LDA on r²SCAN+rVV10 geometries predicts that a substrate-free HfO2 film 6 cation layers thick, cut parallel to the (-111) plane of the monoclinic P21/c crystal (clean film with 2 Sc on the Hf sublattice and 1 O vacancy per cell (A = 44 Å²), Sc in the second-outermost cation layer) (remark: the same calculation in r2SCAN+rVV10 missed its lab check) has a segregation energy from the film's middle (negative if favorable) of -0.115 eV per Sc.